hexagonal C2GeTa [P63mc, #186] | PET-MAD-S 1.6 (machine-learned potential) (remark: without LO-TO splitting) | top optical phonon 695 cm⁻¹
rhombohedral ordered Mg0.5Cd0.5SnO3 [R3, #146] | AM05 | computed band gap 1.48 eV
monoclinic ordered Ta0.5Nb0.5C [Cm, #8] | GGA-PBE | density of states within about 0.4 eV of the Fermi level 0.337 states/eV per atom
monoclinic CaGa4O7 [C2/c, #15], (001) biaxial strain, ε = -1% | GGA-PBE | computed band gap 2.60 eV
τ-AlMn [P4/mmm, #123] | GGA-PBEsol | volume 12.9 Å³ per atom
orthorhombic ordered TiSi0.5Ge0.5 [Pmma, #51], (100) biaxial strain, ε = +4.5% | DFT-LDA | volume 17.3 Å³ per atom
monoclinic ordered In0.75Ga0.25N [Pm, #6], ε_[010] = +1%, uniaxial | GFN1-xTB (tight binding) | energy relative to the unstrained cell 0.468 meV/atom | uniaxial stress, positive in tension 0.921 GPa
orthorhombic ordered LiTa0.5Nb0.5O3 [Amm2, #38] | revPBE | energy of formation -2.47 eV per atom